Computed values

hybrid DFT (HSE06) predicts that the Ta₄W₅ (101̄0) surface in #164 (slab thickness = 7.8 Å) has a DOS within ~0.2 eV of E_F of 0.730 states/eV per atom. vdW-DF-cx gives the AcLaS₄ (010) surface in #8 (slab thickness = 12.9 Å) an ionization potential (IP) of 4.61 eV.